First-principles data

interface between crystalline Mo3Ta and a-HfO2; r2SCAN with HSE06 band edges (remark: a learned potential made the glass; doubtful); Schottky barrier to the valence band: 3.908 eV
interface between Hf3Ca and a-Al2O3; r2SCAN with HSE06 band edges (remark: a learned potential made the glass; doubtful); Schottky barrier to the valence band: 5.062 eV
interface between crystalline TcW and a-HfSiO4, with 4.5 O/nm² at the interface; r2SCAN with HSE06 band edges (remark: a learned potential made the glass; doubtful); Schottky barrier to the valence band: 3.965 eV
interface between crystalline Pt3V and a-HfSiO4, with 4.5 O/nm² at the interface; r2SCAN with HSE06 band edges (remark: a learned potential made the glass; doubtful); Schottky barrier to the valence band: 3.058 eV
interface between crystalline HfTiC2 and a-ZrO2, with 2 O/nm² at the interface; r2SCAN with HSE06 band edges (remark: a learned potential made the glass; doubtful); Schottky barrier to the valence band: 4.244 eV
interface between HfLu and a-Al2O3; r2SCAN with HSE06 band edges (remark: a learned potential made the glass; doubtful); Schottky barrier to the valence band: 4.885 eV
interface between Mo3Ga and a-Al2O3; r2SCAN with HSE06 band edges (remark: a learned potential made the glass; doubtful); Schottky barrier to the valence band: 4.211 eV
P4/mmm Sr2Nb5O9(001) on top of Pnma PbCl2(100); r2SCAN+rVV10 with HSE06 band edges (remark: this method failed a lab check: a barrier's change between two metals on one substrate); Schottky barrier to the valence band: 4.03 eV